First-principles data

When cubic scandium dodecaboride(001) (film thickness 7.4 Å) is calculated with optB88-vdW, the WF is 5.52 eV.

When a sheet of HfPtSeSTe2 is calculated with rev-vdW-DF2 (remark: doubtful), the WF is 4.56 eV.